1. Mo_2/O-TiN(111) (full O layer on the next N sites), unreacted with the surface: r2SCAN+rVV10 (remark: this method missed its lab check; an idealized termination) energy of the heaped or upright form less the flat-lying form 0.64 eV
2. W_3 on single-layer WS₂, unreacted with the surface: DFT-PBEsol (remark: the same calculation in r2SCAN+rVV10 missed its lab check; rests on an intact structure that is metastable against reacting with the surface; the flat form isn't level) energy of the heaped or upright form less the flat-lying form 0.07 eV
3. manganese cluster (n = 3) on a graphene support, unreacted with the surface: r2SCAN+rVV10 (remark: this method missed its lab check; its magnetic state differs between methods; the flat form isn't level) energy of the heaped or upright form less the flat-lying form -0.50 eV
4. a 4-atom Ru cluster on bare MgO(100), unreacted with the surface: rev-vdW-DF2 (remark: the same calculation in r2SCAN+rVV10 missed its lab check) energy of the heaped or upright form less the flat-lying form 0.68 eV
5. Sn_3 on clean AlN(10-10), unreacted with the surface: DFT-PBEsol (remark: the same calculation in r2SCAN+rVV10 missed its lab check) energy of the heaped or upright form less the flat-lying form 1.21 eV
6. 6-atom copper cluster adsorbed on the hydrogen-passivated 4H-SiC(0001) surface (one H per outermost Si), unreacted with the surface: DFT-PBEsol (remark: the same calculation in r2SCAN+rVV10 missed its lab check; rests on an intact structure that is metastable against reacting with the surface) energy of the heaped or upright form less the flat-lying form 0.08 eV
7. 3-atom Cu cluster on Ru(0001), with a full layer of H in fcc hollows, unreacted with the surface: DFT-PBEsol (remark: the same calculation in r2SCAN+rVV10 missed its lab check) energy of the heaped or upright form less the flat-lying form 0.94 eV
8. Cu3 cluster on freestanding monolayer MoS₂ with one in 16 top S atoms missing, unreacted with the surface: r2SCAN+rVV10 (remark: this method missed its lab check) energy of the heaped or upright form less the flat-lying form 0.24 eV